Compound	Symmetry	Functional	Result
Pt2U	Cmcm	r2SCAN	number of electrons in occupied 6d states per U atom 2.7; occupied U 6d band center relative to the Fermi level -3.48 eV; number of electrons in occupied 5f states per U atom 2.9; occupied U 5f band center relative to the Fermi level -0.98 eV; number of electrons in occupied 5d states per Pt atom 8.8; occupied Pt 5d band center relative to the Fermi level -3.64 eV
AuGaTe	P21/c	r²SCAN+rVV10	electric field gradient Vzz at Ga -10.6 ×10²¹ V/m²; EFG asymmetry parameter η at the Ga site 0.36; Ga NQCC (absolute value) 43.8 MHz; frequency of the uppermost Ga NQR line 22.4 MHz; electric field gradient Vzz at Te -12.3 ×10²¹ V/m²; EFG asymmetry parameter η at the Te site 0.83
AgGe2PdSr	I-4m2	r2SCAN	bulk modulus B 81 GPa
AgInGa2Cl8	P-3	r²SCAN+rVV10 shifted to the HSE06 gap	photon energy hν at the 1 per micron onset of direct absorption 5.17 eV; calculated optical absorption onset relative to Eg 0.44 eV; photon energy hν at the 10 per micron onset of direct absorption 5.64 eV; α_dir(589 nm) 0.00 per μm; ideal solar cell efficiency for a 0.5 μm thick absorber with direct absorption only 0.0 %
BSe4Y5	I4/m	r2SCAN	number of electrons in occupied 4d states per Y atom 2.0; number of electrons in occupied 2p states per B atom 2.7; occupied B 2p band center relative to the Fermi level -1.50 eV; number of electrons in occupied 4p states per Se atom 4.6; occupied Se 4p band center relative to the Fermi level -4.87 eV
GeLa4SbTe2	P2/m	r²SCAN+rVV10	occupied Te 5s band center relative to the Fermi level -11.84 eV; number of electrons in occupied 5p states per Te atom 4.5; occupied Te 5p band center relative to the Fermi level -3.59 eV
Ca2HfP4Ti	P2/m	r2SCAN	bulk modulus B 88 GPa
Y4Ag3In2	C2/m	r2SCAN	Drude plasma energy ħΩ_p 2.62 eV; root mean square (RMS) electron velocity on the Fermi surface 3.25 ×10⁵ m/s; λ × ρ0 25.7 ×10⁻¹⁶ Ω m²; ħω_p,min 2.25 eV; maximum Drude plasma frequency 3.02 eV; resistivity–mean free path product along the best axis 20.3 ×10⁻¹⁶ Ω m²
As2BaRb2Tl	Pmc21	r²SCAN+rVV10	Drude plasma energy ħΩ_p 1.66 eV; root mean square (RMS) electron velocity on the Fermi surface 3.70 ×10⁵ m/s; λ × ρ0 68.9 ×10⁻¹⁶ Ω m²; ħω_p,min 0.37 eV; maximum Drude plasma frequency 2.26 eV; resistivity–mean free path product along the best axis 36.5 ×10⁻¹⁶ Ω m²
CuGa4La2Zn3	P-4m2	r2SCAN	⟨q_Bader⟩(La) 1.48 e; ⟨q_Bader⟩(Cu) -0.43 e; ⟨q_Bader⟩(Zn) -0.32 e; ⟨q_Bader⟩(Ga) -0.39 e
La3O6Pd	R-3	r2SCAN	bulk-to-shear modulus ratio 2.46; P-wave velocity VP 5.59 km/s; S-wave velocity VS 2.87 km/s; average acoustic velocity 3.22 km/s; Debye temperature 384 K; theoretical minimum κL 1.0 W/m·K
Ba2H7O7Tl	C2/c	r2SCAN	effective electron mass at 11° to the ab-plane normal 0.50 m0; me* along b 0.52 m0; electron effective mass at 11° from the a axis 0.63 m0